1. PbZnIn<sub>2</sub>O<sub>6</sub> in R3, no. 146: an optimally tuned hybrid (PBE-based, with a spin-orbit correction) calculated E<sub>g</sub>,dir − E<sub>g</sub>,fund (OT hybrid functional) 0.00 eV
2. Ba3ZnO4 in Pnma: an optimally tuned hybrid (PBE-based, with a spin-orbit correction) calculated E<sub>g</sub>,dir − E<sub>g</sub>,fund (OT hybrid functional) 0.00 eV
3. BaMo<sub>3</sub>O<sub>10</sub> in P2<sub>1</sub>/c, no. 14: an optimally tuned hybrid (PBE-based, with a spin-orbit correction) calculated E<sub>g</sub>,dir − E<sub>g</sub>,fund (OT hybrid functional) 0.04 eV
4. ordered ZnSn<sub>0.5</sub>Si<sub>0.5</sub>P<sub>2</sub> in I-4, no. 82: an optimally tuned hybrid (PBE-based, with a spin-orbit correction) calculated E<sub>g</sub>,dir − E<sub>g</sub>,fund (OT hybrid functional) 0.23 eV
5. YZrF<sub>7</sub> in P2<sub>1</sub>, no. 4: an optimally tuned hybrid (PBE-based, with a spin-orbit correction) calculated E<sub>g</sub>,dir − E<sub>g</sub>,fund (OT hybrid functional) 0.02 eV
6. SnGe<sub>2</sub>O<sub>6</sub> in C2/c, no. 15: an optimally tuned hybrid (PBE-based, with a spin-orbit correction) calculated E<sub>g</sub>,dir − E<sub>g</sub>,fund (OT hybrid functional) 0.11 eV
7. LaGeS<sub>3</sub> in P2<sub>1</sub>/c, no. 14: an optimally tuned hybrid (PBE-based, with a spin-orbit correction) calculated E<sub>g</sub>,dir − E<sub>g</sub>,fund (OT hybrid functional) 0.26 eV
8. chalcopyrite CuAlSe<sub>2</sub>: an optimally tuned hybrid (PBE-based, with a spin-orbit correction) calculated E<sub>g</sub>,dir − E<sub>g</sub>,fund (OT hybrid functional) 0.00 eV
9. Th(SeO3)(SeO4) in P21/c: an optimally tuned hybrid (PBE-based, with a spin-orbit correction) calculated E<sub>g</sub>,dir − E<sub>g</sub>,fund (OT hybrid functional) 0.02 eV
10. BaCu2O2 in I41/amd: an optimally tuned hybrid (PBE-based, with a spin-orbit correction) calculated E<sub>g</sub>,dir − E<sub>g</sub>,fund (OT hybrid functional) 0.00 eV
11. ordered AlTe<sub>0.5</sub>S<sub>2.5</sub> in P1, no. 1: an optimally tuned hybrid (PBE-based, with a spin-orbit correction) calculated E<sub>g</sub>,dir − E<sub>g</sub>,fund (OT hybrid functional) 0.19 eV
12. KCdAs in P4/nmm, no. 129: an optimally tuned hybrid (PBE-based, with a spin-orbit correction) calculated E<sub>g</sub>,dir − E<sub>g</sub>,fund (OT hybrid functional) 0.00 eV